LiAs3O8 in C2/m, +1.5% biaxial strain in the (001) plane by CHGNet 0.3.0 (machine-learned potential) -> total energy per atom referenced to zero strain 2.747 meV per atom, mean in-plane stress σ∥ (positive = tensile) 2.388 GPa
TiCo4Pt in F-43m, -1% biaxial strain in the (111) plane by LDA -> total energy per atom referenced to zero strain 2.785 meV per atom, mean in-plane stress σ∥ (positive = tensile) -4.174 GPa
TaVAl₆ in Cmmm, +2% biaxial strain in the (010) plane by r2SCAN (remark: doubtful) -> total energy per atom referenced to zero strain 12.57 meV per atom
ordered GaSe₀.₆₂₅S₀.₃₇₅ in P3m1, +1% biaxial strain in the (0001) plane by PET-MAD-S 1.6+D3(BJ) (machine-learned potential) -> total energy per atom referenced to zero strain 1.864 meV per atom, mean in-plane stress σ∥ (positive = tensile) 1.258 GPa